First-principles data

Compound; Symmetry; System; measured; Functional; Remark; Result
W3TaS6Te2; P3m1; point defect Sb_Te (next to 3 W), dopant: Sb, 25%; -; r²SCAN; doubtful; DOS near EF (about ±0.4 eV) 0.293 states/eV per atom
Sn2TiS6; C2/m; two-dimensional structure, thickness of 2 layers; -; PET-OMAD-S+D3(BJ) (machine-learned potential); -; energy of cleavage 0.6 J/m^2
wurtzite InP; P63mc; (10-10) surface, 10.8 Å film; InP (F-43m): ionisation energy = 5.7 eV (photoemission threshold); r²SCAN; -; ionization potential 5.4 eV
CsK3Ag2SbBi; Pm; -; -; GGA-PBE; doubtful; hole effective mass mh* harmonically averaged over directions 2.094 m0
β-Si3N4; P6_3/m; point defect C_N (site 2 of 2), dopant: C, 6.25%; undoped Si3N4 (amorphous): band gap = 5.0 eV (approximate value); PBE+D3(BJ); -; "computed widest gap in the density of states around EF 2.839 eV; computed HOMO-LUMO gap 0.698 eV"
SnGeO4; Cmmm; (100) surface, 6.5 Å film; -; PET-MAD-S 1.6+D3(BJ) (machine-learned potential); -; surface energy γ 1.3 J/m^2
Ga2In4TeSe5; Cm; two-dimensional structure, layer count 1; -; HSE06@PBE; -; electron affinity χ 4.1 eV
GaAu(010) slab; Pnma; film thickness 5.6 Å; bulk GaAu (B31, Pnma): band gap = 0 eV (a metal, no gap); GGA-PBE; -; computed bandgap 0.0 eV
Na2SeO4; Fddd; point defect Se_i (q = 0), supercell size: 28 atoms; -; GGA-PBEsol; -; max. displacement of host atoms 1.672 Å
HfZr2TiSi4; Pm; Nb substituting for Zr (site 4 of 4), 25% Nb; -; TPSS; -; DOS near EF (about ±0.4 eV) 0.361 states/eV per atom
AlGa4P5; I-4m2; -; -; PBE+D3(BJ); -; computed bandgap 1.6 eV
GaInN2; P3m1; -; -; PET-MAD-S 1.6 (machine-learned potential); -; mean atomic volume 13 A^3/atom
AuScGe; P6_3mc; point defect Au_Sc (q = 0), supercell size: 36 atoms; -; r²SCAN; -; DOS near EF (about ±0.4 eV) 0.210 states/eV per atom
Si7CGe6; P1; point defect V_Si (q = 0) (site 5 of 7), 28 atoms per supercell, pure elements as reference; -; LDA; -; E_form 2.6 eV
θ-TaN(11-20) slab; -; film thickness 5.8 Å; -; GGA-PBE; -; surface energy γ 3.1 J/m^2
CeAs; Fm-3m; neutral Ce vacancy, 32-atom cell, As-rich; -; r²SCAN; doubtful: it includes the strain energy of another functional's geometry; E_form 1.7 eV